First-principles data

Within RPBE//rev-vdW-DF2, Al(CH3)F2* → AlF2* + CH3* on Mo(110) (remark: no saddle, as the path falls straight to the products) is found to have an activation energy along the proposed path, from the adsorbed reactant of 0.44 eV and an energy of the highest point on the proposed path relative to the gas-phase reactant of -0.63 eV.
bromine transfer to the surface (MoO2Br2* → MoO2Br* + Br*) on tetragonal MoSi2(112) with Si termination and an initial Br adatom density of 6.5 nm⁻² (cell cross-section 1.24 nm^2) was studied in rev-vdW-DF2 (remark: this method missed its lab check on clean surfaces' barriers; the surface itself rearranges; it may split as it lands; the layer has a lower arrangement that the search missed; no saddle, and the path may rise further), where its activation energy along the proposed path, from the adsorbed reactant equals 0.82 eV.
N2O(ads) → NO(ads) + N(ads) on Ir(111) with 1.9 nm⁻² of preadsorbed hexafluoroacetylacetonate (1.61 nm² cell, hfac: hexafluoroacetylacetonate) was studied in rev-vdW-DF2 (remark: this method missed its lab check on clean surfaces' barriers; the barrier may be far too high, as the top wasn't joined to the reactant; no saddle, as the path falls straight to the products), where its activation energy along the proposed path, from the adsorbed reactant equals 0.30 eV, its E_max(proposed path) − E(separately adsorbed products) equals 1.56 eV and its energy of the highest point on the proposed path relative to the gas-phase reactant equals -0.14 eV.
Within optB88-vdW//rev-vdW-DF2, the reaction SiH2Cl2* → SiHCl2* + H* on Ru/Si-terminated CsCl-type RuSi(110) precovered with 12.3 O per nm² (0.97 nm² cell) (remark: the same calculation in rev-vdW-DF2 missed its lab check on clean surfaces' barriers; the surface itself rearranges; it may split as it lands; the layer has a lower arrangement that the search missed; the search may have missed a lower arrangement of the layer; may include a further rebuilding of the surface; no saddle, and the path may rise further) is found to have an activation energy along the proposed path, from the adsorbed reactant of 0.62 eV.
the reaction Si3H8* → SiH3SiH2SiH2* + H* on Ni/Si-terminated NiSi(111) precovered with 1.9 dmap per nm² (1.54 nm² cell, dmap: 1-dimethylamino-2-propoxide) was studied in r²SCAN+rVV10//rev-vdW-DF2 (remark: the same calculation in rev-vdW-DF2 missed its lab check on clean surfaces' barriers; an adsorbed state may be short-lived; it may split as it lands; the layer has a lower arrangement that the search missed; getting through the layer probably has a higher barrier; no saddle, as the path falls straight to the products; the top lies below the separated reactants or products), where its activation energy along the proposed path, from the adsorbed reactant equals -0.18 eV.
Within r²SCAN+rVV10//rev-vdW-DF2, the reaction Ru(chd)(CO)3* → Ru(chd)(CO)2* + CO* on Ru(10-15) precovered with 11.8 H per nm² (1.69 nm² cell, chd: 1,3-cyclohexadiene) (remark: the same calculation in rev-vdW-DF2 missed its lab check on clean surfaces' barriers; an adsorbed state may be short-lived; no saddle, as the path falls straight to the products; the top lies below the separated reactants or products) is found to have an activation energy along the proposed path, from the adsorbed reactant of -0.20 eV.
Within optB88-vdW//rev-vdW-DF2, Al(C2H5)3(a) → Al(C2H5)2(a) + C2H5(a) on Al-terminated Al3Ta(110) with 5.0 adsorbed C2H5 per nm² (cell cross-section 1.4 nm^2) (remark: the same calculation in rev-vdW-DF2 missed its lab check on clean surfaces' barriers; it may split as it lands; the layer rearranges into a higher form than its reference, and a lower one may exist; no saddle, and the path may rise further) is found to have an activation energy along the proposed path, from the adsorbed reactant of 2.13 eV.
the reaction Al(CH3)3* → Al(CH3)2* + CH3* on Al/Ir-terminated IrAl(110) precovered with 7.8 CH3 per nm² (cell cross-section 1.02 nm^2) was studied in RPBE//rev-vdW-DF2 (remark: an adsorbed state may be short-lived; the surface itself rearranges; the layer rearranges into a higher form than its reference, and a lower one may exist; getting through the layer probably has a higher barrier; no saddle was found on the path; the reactant is unbound in this method, so this means little), where its activation energy along the proposed path, from the adsorbed reactant equals 3.06 eV.
the reaction AlCpI* → AlI* + (Cp)* on Al-terminated Ni2Al3(10-11) was studied in RPBE//rev-vdW-DF2 (remark: the barrier may be far too high, as the top wasn't joined to the reactant; no saddle, as the path falls straight to the products), where its activation energy along the proposed path, from the adsorbed reactant equals 0.16 eV.
the reaction Al(Me-amd)I2* → Al(Me-amd)I* + I* on Al-terminated NiAl(100) (Me-amd: N,N'-dimethylacetamidinate) was studied in rev-vdW-DF2 (remark: this method missed its lab check; a bond is so stretched that an adsorbate may be little more than its pieces; close to its periodic image, so may depend on the cell's size; no saddle was found on the path), where its activation energy along the proposed path, from the adsorbed reactant equals 0.19 eV.
Within optB88-vdW//rev-vdW-DF2, O2(ads) → 2 O(ads) on mixed-terminated (Hf/N) HfN(100) (remark: the same calculation in rev-vdW-DF2 missed its lab check; no saddle was found on the path) is found to have an activation energy along the proposed path, from the adsorbed reactant of 0.00 eV and an energy of the highest point on the proposed path relative to the gas-phase reactant of -4.39 eV.
Within optB88-vdW//rev-vdW-DF2, the decomposition of Al(CH3)2* to Al(CH3)* + CH3* on C-covered Al/Rh-terminated RhAl(110) at 8.9 C/nm² (cell cross-section 1.01 nm^2) (remark: the same calculation in rev-vdW-DF2 missed its lab check on clean surfaces' barriers; the surface itself rearranges; the layer rearranges into a lower form than its reference; the layer has a lower arrangement that the search missed; counts from the reactant's rearranged layer; the top may be too high, as its layer is in a higher form than the reactant's; may include a further rebuilding of the surface; the layer is metastable; no saddle, and the path may rise further) is found to have an activation energy along the proposed path, from the adsorbed reactant of 0.28 eV and an E_max(proposed path) − E(separately adsorbed products) of 0.82 eV.
Within r²SCAN+rVV10//rev-vdW-DF2, the decomposition of adsorbed Ta(CH3)3Cl2 to adsorbed Ta(CH3)3Cl and adsorbed Cl on silicon-terminated TaSi2(10-12) with 11.8 preadsorbed silicon atoms per square nanometer (cell cross-section 1.53 nm^2) (remark: the same calculation in rev-vdW-DF2 missed its lab check on clean surfaces' barriers; no saddle, as the path falls straight to the products; the top lies below the separated reactants or products) is found to have an activation energy along the proposed path, from the adsorbed reactant of -0.24 eV and an energy of the highest point on the proposed path relative to the gas-phase reactant of -0.97 eV.
the reaction Ti(CH3)2Cp2* → Ti(CH3)Cp2* + CH3* on Si-terminated C54-TiSi2(111) precovered with 2.8 (Cp) per nm² (cell cross-section 1.82 nm^2) was studied in rev-vdW-DF2 (remark: this method missed its lab check on clean surfaces' barriers; no saddle, and the path may rise further), where its activation energy along the proposed path, from the adsorbed reactant equals 0.19 eV.
the reaction Al(CH3)2Cl* → Al(CH3)Cl* + CH3* on Al-terminated γ-TiAl(110) precovered with 3.7 CH3CH(CH3)O per nm² (cell cross-section 1.37 nm^2) was studied in rev-vdW-DF2 (remark: this method missed its lab check on clean surfaces' barriers; an adsorbed state may be short-lived; the layer rearranges into a higher form than its reference, and a lower one may exist; the search may have missed a lower arrangement of the layer; no saddle, as the path falls straight to the products), where its activation energy along the proposed path, from the adsorbed reactant equals 0.24 eV.
Within r²SCAN+rVV10//rev-vdW-DF2, the cleavage of CCCC(CF)O* into CCCC(C)O* and F* on the Al/Cu-terminated (101) surface of θ-phase CuAl2 (remark: the same calculation in rev-vdW-DF2 missed its lab check; the surface itself rearranges; the barrier may be far too high, as the top wasn't joined to the reactant; no saddle, as the path falls straight to the products) is found to have an activation energy along the proposed path, from the adsorbed reactant of 0.52 eV.
Within r²SCAN+rVV10//rev-vdW-DF2, the reaction Zr(CH3O)(MeCp)2(CH2)* → Zr(CH3O)(MeCp)2* + CH2* on Al-terminated D023-ZrAl3(110) (remark: the same calculation in rev-vdW-DF2 missed its lab check; no saddle, and the path may rise further) is found to have an activation energy along the proposed path, from the adsorbed reactant of 1.18 eV.
*SiH4 → *SiH3 + *H on Rh(211) predosed with chlorine to 5.6 atoms nm⁻² (cell cross-section 1.07 nm^2) was studied in r²SCAN+rVV10//rev-vdW-DF2 (remark: the same calculation in rev-vdW-DF2 missed its lab check on clean surfaces' barriers; an adsorbed state may be short-lived; only a state on top of the layer, and a chemisorbed one may have been missed; it may split as it lands; no saddle, as the path falls straight to the products; the slab's lower magnetic state isn't used; the top lies below the separated reactants or products), where its activation energy along the proposed path, from the adsorbed reactant equals -0.16 eV.
Within rev-vdW-DF2, Al(CH3)2Cl2* dissociating to Al(CH3)2Cl* + Cl* on Al/Cu-terminated η2-CuAl(001) (b < c < a) (remark: this method missed its lab check; no saddle, as the path falls straight to the products; the top lies below the separated reactants or products) is found to have an activation energy along the proposed path, from the adsorbed reactant of -0.05 eV.
the splitting of AlH(CH3)2* into AlH(CH3)* and CH3* on the aluminum-terminated (100) face of RuAl already carrying 5.6 adsorbed chlorine atoms per square nanometer (cell cross-section 1.07 nm^2) was studied in r²SCAN+rVV10//rev-vdW-DF2 (remark: the same calculation in rev-vdW-DF2 missed its lab check on clean surfaces' barriers; the barrier may be too high, as the path starts above the reactants' lowest state; the search may have missed a lower arrangement of the layer; no saddle was found on the path), where its activation energy along the proposed path, from the adsorbed reactant equals 0.96 eV, its E_max(proposed path) − E(separately adsorbed products) equals 0.71 eV, its energy of the highest point on the proposed path relative to the gas-phase reactant equals -1.80 eV and its difference in the proposed energy profile's maximum, precovered minus clean surface, with the gas phase as energy zero equals -0.37 eV.
the reaction WF6* → WF5* + F* on Si-terminated tetragonal WSi2(112) precovered with 14.5 F per nm² (1.24 nm² cell) was studied in r²SCAN+rVV10//rev-vdW-DF2 (remark: the same calculation in rev-vdW-DF2 missed its lab check on clean surfaces' barriers; the surface itself rearranges; the layer rearranges into a lower form than its reference; the barrier may be too high, as the path starts above the reactants' lowest state; counts from the reactant's rearranged layer; the top may be too high, as its layer is in a higher form than the reactant's; may include a further rebuilding of the surface; no saddle, and the path may rise further), where its activation energy along the proposed path, from the adsorbed reactant equals 1.31 eV.
Within r²SCAN+rVV10//rev-vdW-DF2, *Pt(CH3) → *Pt + *CH3 on Pt(111) (remark: the same calculation in rev-vdW-DF2 missed its lab check; the barrier may be far too high, as the top wasn't joined to the reactant; no saddle, as the path falls straight to the products) is found to have an activation energy along the proposed path, from the adsorbed reactant of 0.64 eV.
Within RPBE//rev-vdW-DF2, dissociation of adsorbed Si2Cl6 into SiCl2SiCl3* and Cl* on Si-terminated NbSi2(10-12) bearing 6.5 CH3 per nm² (cell cross-section 1.53 nm^2) (remark: the surface itself rearranges; the layer rearranges into a higher form than its reference, and a lower one may exist; may include a further rebuilding of the surface; no saddle, and the path may rise further; the reactant is unbound in this method, so this means little) is found to have an activation energy along the proposed path, from the adsorbed reactant of 3.04 eV.
the reaction Mo(NH3)Cp2* → Mo(NH3)(Cp)* + (Cp)* on Mo/N-terminated β-Mo2N(001) was studied in rev-vdW-DF2 (remark: this method missed its lab check; an adsorbate's ring lies on the surface, and has nearly left its metal; the barrier may be far too high, as the path may not begin at the reactant's lowest pose; no saddle was found on the path), where its activation energy along the proposed path, from the adsorbed reactant equals 0.43 eV.